DFT results

HSE06 gives triclinic Ag2HgSiSe2S2 (space group P1) a calculated bandgap of 1.89 eV.